Computed values

ωB97M-V//ωB97X-D3(BJ) run on the gas-phase dissociation TeMe(SH)⁺ → Te(SH) + CH3⁺ (remark: not checked against measurements) finished: 0 K dissociation energy = 3.95 eV